According to HSE06, sulfur on the silicon site in 4H-CSi (4H polytype, charge -1, spin 1/2, on the quasi-cubic site of Si, about Cs symmetry, nucleus: Si with 4 C at 1.88 to 1.89 Å, 1.88 Å from the atom with the most spin, mean of 2 alike) (remark: the isotropic part lacks core polarization) has a ²⁹Si A-tensor principal component of least magnitude of 7.77 MHz, a middle principal silicon-29 HFC value by magnitude of 10.6 MHz and a ²⁹Si principal hyperfine coupling constant of largest magnitude of 11.4 MHz.